DFT results

We ran r²SCAN on PdPtZnAl [F-43m] and found that its colour CIELAB (L*) is 82, its colour CIELAB (a*) is 4, its colour CIELAB (b*) is 23 and its colour CIELAB (C*) is 24.